Calculations on the stack of fcc aluminum (111) topped by WSi2 (110) in its C11b phase (layers listed bottom to top, 7:3 commensurate supercell, up to 2.6% strain, close-packed directions misaligned by 19° between successive crystals) with r2SCAN meta-GGA (remark: this method missed its lab check; an idealized interface) yield a work of adhesion (between the lower Al and the upper WSi2) of 2.42 J/m².
With DFT (PBEsol), we obtain for the bcc Mo(110) / I4/mmm Pt2Si(112) junction (layers listed bottom to top, 6:2 commensurate supercell, up to 2.9% strain, close-packed directions misaligned by 16° between successive crystals) (remark: the same calculation in r2SCAN missed its lab check; an idealized interface) a work of adhesion (between the lower Mo and the upper Pt2Si) of 3.91 J/m².
With r2SCAN meta-GGA, we obtain for the coincidence interface of Al(111) with Ti(0001) (13:12 coincidence cell, rotation angle 16.1°, Ti strained by 0.2% and 0.2%) (remark: this method missed its lab check; an idealized interface; a lower structure may exist; the misfit has moved into the conductor) a work of adhesion of 3.13 J/m² and a work of separation (each face keeping its interfacial atoms) of 3.62 J/m².
With r²SCAN+rVV10, we obtain for the coincidence interface of Al3Sc(111) with Ti-terminated TiN(111) (coincidence-site match of 1:4 surface cells, θ = 0°, TiN strain -3.4%, -3.4%) (remark: the same calculation in r2SCAN missed its lab check; an idealized interface; the partner is strained, as a thick film wouldn't be) a work of adhesion of 4.38 J/m².
With r2SCAN meta-GGA, we obtain for the Al/TaN/Al sandwich with fcc (111) metal and a 7-plane, Ta-terminated B1 TaN(111) interlayer (films in order from the bottom, supercell of 16/13/16 surface cells, strained ≤ 0.5% to match, close-packed rows of each film at 14° then 14° to those of the film below, no misorientation between the two leads) (remark: this method missed its lab check; an idealized interface; a lower structure may exist) a work of adhesion (between the TaN and the upper Al) of 3.68 J/m².
With r2SCAN meta-GGA, we obtain for the hcp Ru(0001) / 3 atomic planes of Ta-terminated rock-salt TaN(111) / CsCl-type RuAl(110) junction (bottom-up layer order, 21:16:11 surface meshes in the common cell, largest strain 2.7%, in-plane misorientation of close-packed rows 11° between layers 1 and 2 and 11° between layers 2 and 3) (remark: this method missed its lab check; an idealized interface; it has moments that may be an artifact) a work of adhesion (between the lower Ru and the TaN) of 5.74 J/m² and a work of adhesion (between the TaN and the upper RuAl) of 5.10 J/m².
Calculations on the coincidence interface of Mo(110) with O-terminated α-quartz SiO2(0001) (coincidence-site match of 17:6 surface cells, θ = 4.7°, SiO2 strain -0.9%, -4.3%) with RPBE (remark: the same calculation in r2SCAN missed its lab check; an idealized interface; the partner is strained, as a thick film wouldn't be; the partner has distorted; the bare oxygen-rich face may have a lower form) yield a work of adhesion of 4.91 J/m² and a work of separation (each face keeping its interfacial atoms) of 4.94 J/m².
Calculations on the Cu/Ru/Cu via interface, fcc Cu(111) on both sides, with 7 atomic planes of hcp Ru(0001) (films in order from the bottom, supercell of 13/12/13 surface cells, strained ≤ 1.8% to match, close-packed rows of each film at 16° then 16° to those of the film below, no misorientation between the two leads) with DFT (PBEsol) (remark: the same calculation in r2SCAN missed its lab check; an idealized interface) yield a work of adhesion (between the Ru and the upper Cu) of 3.57 J/m².
With RPBE, we obtain for the CsCl-type RhAl(110) / 4 atomic planes of hcp Ru(0001) / CsCl-type RhAl(110) junction (bottom-to-top order, commensurate at 5:10:5 surface unit cells, ≤3.3% strain, close-packed directions aligned) (remark: the same calculation in r2SCAN missed its lab check; an idealized interface) a work of adhesion (between the Ru and the upper RhAl) of 3.27 J/m².
With DFT (PBEsol), we obtain for the coincidence interface of Rh(111) with Ta-terminated WC-type TaN(0001) (coincidence-site match of 16:13 surface cells, θ = 13.9°, TaN strain 1.5%, 1.5%) (remark: the same calculation in r2SCAN missed its lab check; an idealized interface; its electronic or magnetic state is unsure) a work of adhesion of 5.98 J/m².
Calculations on the C11b MoSi2(110) / 4 atomic planes of hcp Ti(0001) / C11b MoSi2(110) junction (bottom-up layer order, 3:7:3 surface meshes in the common cell, largest strain 0.6%, in-plane misorientation of close-packed rows 19° between layers 1 and 2 and 19° between layers 2 and 3) with RPBE (remark: the same calculation in r2SCAN missed its lab check; an idealized interface) yield a work of adhesion (between the Ti and the upper MoSi2) of 3.55 J/m².
Calculations on the fcc Cu(001) / bcc Mo(001) junction (layers listed bottom to top, 8:5 commensurate supercell, up to 0.8% strain, close-packed directions misaligned by 18° between successive crystals) with r2SCAN meta-GGA (remark: this method missed its lab check; an idealized interface; it has moments that may be an artifact) yield a work of adhesion (between the lower Cu and the upper Mo) of 3.38 J/m².